Calculated properties

With DFT (r2SCAN), we obtain for Sn diffusion along the coincidence interface between Cu (111) and Ti (0001) (4:3 coincidence cell, rotation angle 30°, Ti strained by -0.6% and -0.6%) (remark: this method missed its lab check; an idealized interface; may depend on the cell's width) an E_m of the Sn–vacancy complex on Cu sites, ∥ [1̄01] of 0.91 eV and an E_m of the Sn–vacancy complex on Cu sites, ∥ [12̄1] of 0.91 eV.
With ωB97M-V//ωB97X-D3(BJ), we obtain for the gas-phase dissociation Co(CO)(NO)(py)⁺ → Co(CO)(py)⁺ + NO (py: pyridine) (remark: not checked against measurements; the double hybrid and the other functionals disagree; spin-contaminated) a dissociation energy at 0 K of 0.77 eV.
Calculations on an unsupported 6-cation-layer (010) slab cleaved from ferroelectric o-HfO₂ (Pca21) (polar axis c, 2×1 cell, bare, doped with 2 N for O and 1 O vacancy per 53 Å² cell, dopants in the middle layers) with r2SCAN+rVV10 (remark: not checked against measurements; the doped film is only metastable; includes a rearrangement of a face) yield a N solution energy E_sol (NH₃ as source, H₂O as by-product) of 2.872 eV per N.
Calculations on oxygen vacancy near the HfO₂/GaN(0001) interface (0.8 Å into amorphous HfO₂ from interface 1 (Ga face, (0001), of GaN), site bonded to 1 Ga + 2 Hf) with hybrid DFT (HSE06) (remark: one site in one model; one charge is only metastable; this method missed its lab check) yield a -1/-2 CTL relative to the GaN VBM of 4.24 eV, a CTL (-1/-2) depth below the GaN CBM of -1.03 eV, a (-1/-2) charge transition level above the VBM of amorphous HfO₂ of 5.24 eV and a conduction band minimum of amorphous HfO₂ minus the (-1/-2) charge transition level of 0.31 eV.
With ωB97M-V/SMD//B3LYP-D4, we obtain for rupture of the Si-O bond in Si(OH)₃-OC₂H₅, a deposited SiO₂ cluster model, by OH⁻ (aq) (associative pathway, 3 additional explicit waters, etchant concentration 1 mol/L) (remark: this method missed its lab check) a Gibbs free energy of the reactant complex relative to the separated reactants at 25 °C of -9.2 kJ/mol, a G(TS1) − G(separated reactants) for Si–O formation at 25 °C of 39.1 kJ/mol, a Gibbs free energy of the intermediate (adduct) relative to the separated reactants at 25 °C of 11.6 kJ/mol, a ΔG‡(TS2) with respect to the separated reactants for Si–O bond scission at 25 °C of 35.3 kJ/mol and a product-complex free energy at 25 °C, referenced to the free reactants of -13.1 kJ/mol.
Calculations on the gas-phase oxidative addition of N₂H₄ to Ni(CO)₃ to form Ni(NH₂)₂(CO)₃ with ωB97X-V (remark: a species has a lower, rearranged form; a species is a high-lying triplet, not what would really form) yield a q_Hirshfeld(Ni) in the product of 0.14 e.
Calculations on an O atom (bonded to 1 In, 1 Ga and 1 Zn at 1.84 to 2.01 Å) in amorphous In-Ga-Zn oxide (In:Ga:Zn = 1:1:4) (defect-free, quenched sample 6) with DFT (r2SCAN) (remark: such values missed their lab check; a learned potential made the glass; the sign means little, as η is near 1) yield a C_Q (e²qQ/h) of ¹⁷O of 5.06 MHz and an EFG asymmetry parameter η of 0.97.
With binary-encounter-Bethe (BEB) theory on Hartree-Fock orbitals with an ωB97M-V threshold, we obtain for gaseous IrCl (name: iridium monochloride) (remark: not checked against measurements; its ionization threshold is unsure) a total ionization cross section at an incident electron energy of 10 eV of 0.0788 Å².
Calculations on an O vacancy with added N near the interface of amorphous HfO2 on amorphous SiO2 (model 2) (0.3 Å into the amorphous HfO2 from interface 1) with hybrid DFT (HSE06) (remark: one site in one model; a metastable level; a nearby site is lower; a lower state of another sort isn't counted; this method missed its lab check) yield a (+3/+2) charge transition level above the VBM of amorphous HfO₂ of 1.14 eV.
Calculations on a Fe_Y center in cubic Y₂O₃ (Y site with O coordination number 6 and average bond distance 2.28 Å, supercell moment 4 μB for charge +1, 5 μB for charge 0) with HISS (remark: such barriers missed their lab check, and real ones can be far lower) yield a ΔE_b for electron capture, q = +1 (classical, from potential energy curves along the configuration coordinate) of 2.00 eV.
Calculations on Ag on C's site in C in Fd-3m (net spin 3 μB at charge 0 and 2 μB at charge -1) with hybrid DFT (HSE06) (remark: the spin is unsure) yield a mass-weighted lattice relaxation ΔQ between the 0 and -1 charge states of 0.94 amu^½ Å and a largest shift in atomic position between the relaxed 0 and -1 charge states of 0.08 angstrom.
Calculations on the band of the Mo-Cl stretch of Cl bonded to Mo (mixed with the skeletal bend at Mo bonded to Cl, two O and S; one mode per cell) at the reacting site after the step S-H* + MoO2Cl2 → S-MoO2Cl* + HCl on Ge(100)-(2×1), with one SH and one H on each dimer, and every SH on the same side of the row (1.3 nm² cell) with DFT-PBEsol (remark: the product may have lower forms) yield an average length of the bonds undergoing the stretching vibration of 2.272 angstrom.